Calculated properties

We ran r2SCAN shifted to the HSE06 gap on V<sub>2</sub>NpKO<sub>8</sub> (space group C2/m) and found that its onset of direct absorption at 1 per μm is 3.18 eV, its calculated onset above band gap is 0.37 eV, its onset of direct absorption at 10 per μm is 3.54 eV, its direct absorption at 589 nm is 0.00 per μm and its efficiency of an ideal solar cell 0.5 μm thick by direct absorption is 3.4 %.
We ran r²SCAN on Mn<sub>2</sub>CaSi<sub>2</sub> (space group I4/mmm) and found that its bulk modulus is 71 GPa.
We ran r²SCAN on TlCs<sub>3</sub>Te<sub>2</sub>O<sub>8</sub> (space group P-3m1) and found that its energy of formation is -1.38 eV/atom.
When C<sub>8</sub>H<sub>7</sub>KO<sub>2</sub>Se (space group P2<sub>1</sub>/c) is calculated with r2SCAN+rVV10, the energy above hull is 214 meV/atom, the cohesive energy is 4.89 eV/atom and the density is 1.94 g/cm³.
We ran r2SCAN+rVV10 on AlInTe<sub>3</sub> (space group Cc) and found that its hole mass (at 2° from c) is 0.37 m_e, its hole mass (along b) is 2.3 m_e and its hole mass (at 2° from the normal to the bc plane) is 7.2 m_e.
We ran r²SCAN on AlMg<sub>2</sub>La<sub>3</sub> (space group P-3m1) and found that its interband ε2 (3 eV) is 12 and its interband ε2 (5 eV) is 3.6.
We ran r2SCAN+U on BaCaFe4O8 (space group P-31m) and found that its gap slope with pressure is 2.3 meV/GPa, its calculated gap slope with log volume is -0.24 eV, its calculated least direct gap slope with log volume is -0.20 eV, its log moment slope with log volume is 0.11 and its hydrostatic bulk modulus is 102 GPa.
When Fe6Ga2C (space group P4/mmm) is calculated with r²SCAN, the states at the Fermi level per eV per atom of its element (Fe 3d) is 0.63, the states at the Fermi level per eV per atom of its element (Ga 4s) is 0.044, the states at the Fermi level per eV per atom of its element (Ga 4p) is 0.12 and the states at the Fermi level per eV per atom of its element (C 2p) is 0.070.
When monoclinic K<sub>3</sub>FeC<sub>6</sub>N<sub>6</sub> is calculated with r²SCAN, the elastic constant (C44) is 5.9 GPa, the elastic constant (C55) is 10.2 GPa, the elastic constant (C66) is 1.4 GPa, the elastic constant (C15) is -2.0 GPa, the elastic constant (C25) is 2.3 GPa and the elastic constant (C35) is 2.2 GPa.
We ran r2SCAN+U+rVV10 on CoBr<sub>3</sub> (space group C2/m) and found that its states at the Fermi level per eV per atom of its element (Co 3d) is 0.37 and its states at the Fermi level per eV per atom of its element (Br 4p) is 0.99.
When ScTa2Co9 (space group R-3m) is calculated with r²SCAN, the resistivity times mean free path along worst axis is 18.6 ×10⁻¹⁶ Ω m² and the spin polarisation of current is 34 %.
When BiCrO3 (space group R-3c) is calculated with r2SCAN+U, the hole mass (in the ab plane) is 1.4 m_e and the hole mass (along c) is 1.7 m_e.